{"compound": "monoclinic Ga2B4N3P3", "space_group": "Cm", "method": "PBE+D4", "density of states within about 0.4 eV of the Fermi level [states/eV per atom]": 0.085}
{"compound": "monoclinic W4Se3Te5", "space_group": "Pm", "system": "+1.5% biaxial strain parallel to (001)", "method": "r²SCAN", "density of states within about 0.4 eV of the Fermi level [states/eV per atom]": 0.233}
{"compound": "PdNi6AgIn4", "space_group": "Pmm2", "method": "r²SCAN", "density of states within about 0.4 eV of the Fermi level [states/eV per atom]": 0.694}
{"compound": "monoclinic ZrTiMo2Si8", "space_group": "Pm", "method": "r²SCAN+rVV10", "density of states within about 0.4 eV of the Fermi level [states/eV per atom]": 0.375}
{"compound": "Zr2CN", "space_group": "P4/mmm", "method": "MS2", "density of states within about 0.4 eV of the Fermi level [states/eV per atom]": 0.249}
{"compound": "orthorhombic MnFeNi2P2", "space_group": "Pmn21", "system": "+1% strain applied along the [100] axis", "method": "DFT-LDA", "density of states within about 0.4 eV of the Fermi level [states/eV per atom]": 0.730, "spin polarisation near the Fermi level [%]": -45.51, "largest spin moment on one atom [μB]": 2.403}
{"compound": "tetragonal LiSn2SbBr8", "space_group": "P4mm", "method": "rev-vdW-DF2", "remark": "doubtful", "density of states within about 0.4 eV of the Fermi level [states/eV per atom]": 0.175}
{"compound": "triclinic Si6C4SnGe", "space_group": "P1", "method": "LAK", "density of states within about 0.4 eV of the Fermi level [states/eV per atom]": 0.187}